HfYN2 in R-3m, rhombohedral, V_N[0], N-rich conditions; DFT (r2SCAN); defect formation energy 3.8 eV
Ga3MnMg2(112) surface in Cmcm, orthorhombic; DFT (r2SCAN); adsorption energy of whole NH3 in r2SCAN -1.01 eV
Ti2ScO5(11-2) surface in C2/c, monoclinic; DFT (r2SCAN); surface energy 1.2 J/m2
BiGd2O2 in I4/mmm, tetragonal, V_O[0], O-rich conditions; DFT (r2SCAN); defect formation energy 6.2 eV